Simulation summary

| formula | space group | system | functional | remark | E_f [eV] |
|---|---|---|---|---|---|
| CoRh4Fe | Pmmm | neutral Co-on-Fe antisite, relative to the pure elements, supercell of 48 atoms | PBEsol | doubtful | 0.1 |